Computed values

rhombohedral SrPtAuIn intermetallic in R3m, rhombohedral / r2SCAN / volume 24.6 Å³/atom